Computed values

| compound | space group | case | expt. | functional | result |
|---|---|---|---|---|---|
| NaLiH4N2 | Fdd2 | (010) surface, 6.3 Å film | - | GGA-PBEsol | distance between the film's outermost nuclei 6.666 Å; shortest distance between two atoms 1.030 Å |
| GaIn5P6 | No. 156 | neutral native In interstitial (In_i), 36-atom cell, from the pure elements | - | GGA-PBEsol | defect formation energy 2.58 eV |
| NiIrSi2 | No. 26 | (010) surface, 17.9 Å film | - | GGA-PBE | density of states within about 0.2 eV of the Fermi level 0.332 states/eV per atom |
| defect chalcopyrite In2CdSe4 | - | - | In2CdSe4 (phase not stated): electron mass 0.15 m_e (approximate, nearly independent of composition across the In2CdSe4-CdIn2Te4 alloys, thermoelectric power) | GGA-PBEsol | mean electron mass 0.10 electron masses |